PW6B95-D3(BJ)//ωB97X-D3(BJ) gives the gas-phase protolysis MoO2Cl2 + CH3CH(CH3)OH → MoO2(CH3CH(CH3)O)Cl + HCl (remark: the same calculation in ωB97M-V missed its lab check on activation energies) a ΔH‡(298 K) relative to separated reactants on the singlet surface of 22.1 kJ mol⁻¹.

CCSD(T)//PBE0-D3(BJ) predicts that the gas-phase reaction Li(NMe2) → LiH + MeN=CH2 (remark: not checked against measurements; the saddle lies below the separated products) has a Δ‡H at 298 K (one step) of 91.6 kJ mol⁻¹.

ωB97M-V//PBE0-D3(BJ) gives the gas-phase reaction AsH2(iBu) → AsH3 + Me2C=CH2 (remark: not checked against measurements) a Δ‡H at 298 K (one step) of 269.6 kJ mol⁻¹, a one-step Gibbs energy of the transition state relative to the reactants at 298 K and 1 bar of 270 kJ mol⁻¹, a one-step Gibbs energy of the transition state relative to the reactants at 500 K and 1 bar of 269 kJ mol⁻¹ and a one-step Gibbs energy of the transition state relative to the reactants at 700 K and 1 bar of 268 kJ mol⁻¹.

ωB97M(2)//PBE0-D3(BJ) predicts that the gas-phase reaction SeH(SMe) → Se + MeSH (remark: not checked against measurements; the saddle lies below the separated products; the products need a change of spin) has a Δ‡H at 298 K (one step) of 144.1 kJ mol⁻¹.